Calculated properties

fcc Cu by revPBE => compression modulus 127 GPa [experiment: bulk modulus = 140 GPa (fcc)]
Na4PtPdC4 [P-3m1] by PET-OMat-S (machine-learned potential) => compression modulus 49 GPa